{"formula": "(-111)-oriented monoclinic HfO2 after surface hydroxylation (2.3 × 10¹⁴ terminal and 2.3 × 10¹⁴ bridging OH groups/cm²)", "case": "Cl atom (bonded to W; accepting an H bond from O; one of 2 alike) of intact adsorbed WCl6, coverage 0.76 per nm²", "xc": "r2SCAN ΔSCF on r2SCAN+rVV10 geometries", "remark": "not checked against measurements; at best metastable, as a reacted form is lower; a bond of the surface opens", "initial-state part of the Cl 2p3/2 shift (relative to Cl bonded to W in gaseous WCl6) [eV]": -0.59}
{"formula": "bare α-Al2O3(0001)", "case": "Cl atom (in Cl5W; bonded to W; one of 3 alike) of reacted WCl6 (split into Cl5OW (with O from the slab, on Al) and Cl (on Al)), coverage 0.73 per nm²", "xc": "r2SCAN ΔSCF on r2SCAN+rVV10 geometries", "remark": "not checked against measurements; other products may be lower", "initial-state part of the Cl 2p3/2 shift (relative to Cl bonded to W in gaseous WCl6) [eV]": -0.31}